Simulation summary

formula	system	theory	remark	result
clean GaP(110)	etch step NF3(g) → F (on 1 Ga) + NF2 (on 1 P) (NF3 breaking its N-F bond), 1.25 nm² cell	HSE06-D3(BJ)//r²SCAN+rVV10	not checked against measurements	forward activation barrier starting from the adsorbed reactant 0.37 eV; ΔE_TS (relative to the separated reactants) 0.16 eV; E_a,rev 2.35 eV; overall activation energy, taken as the largest climb from any state to a later one 0.37 eV
bare α-quartz SiO2(0001), closed by siloxane bridges	reaction ZrCl4 → ZrCl3* + Cl* (dissociative adsorption), 1.44 nm² cell	rev-vdW-DF2//r²SCAN+rVV10	r2SCAN+rVV10 missed its lab check on barriers; may be largely strain	E(TS) − E(adsorbed reactants) 3.70 eV; ΔE_TS (vs. separated reactants) 3.33 eV; effective barrier (largest climb from any state to a later one along the reaction path) 3.71 eV
Ge(001)-(2×1) with no spectator adsorbates around the reaction site	reaction GaCH3* → Ga* + CH3* (decomposition of an adsorbed fragment; the group's CH3 moves to a surface Ge atom that is two bonds from its site) bridging the two atoms of one dimer (Ge and Ge), 2.56 nm² cell	r²SCAN+rVV10	this method missed its lab check on barriers; the surface rearranged as it relaxed	activation energy relative to the initial point of the path 0.96 eV; reverse reaction barrier 1.56 eV
Si0.5Ge0.5(100), with OH on each dimer's Si and H on its Ge, on alternate sides of the row	etch step (*Ge)(*GeH)(*Si)Si(OH) + HF(g) + HF(g) → (*Ge)(*GeH)(*Si)SiF + HF(g) + H2O(g) (HF replacing OH, with a second HF as the proton's relay), at a site where one Si atom starts bonded to O at 1.66, Si at 2.37, Ge at 2.39, Ge at 2.46 Å, 1.22 nm² cell	rev-vdW-DF2//r²SCAN+rVV10	r2SCAN+rVV10 missed its lab check on barriers; one random arrangement of the alloy	forward activation barrier starting from the adsorbed reactant 0.68 eV; ΔE_TS (relative to the separated reactants) -0.39 eV; reverse barrier height referenced to the adsorbed products 0.77 eV; overall activation energy with desorption included, taken as the largest climb from any state to a later one 0.77 eV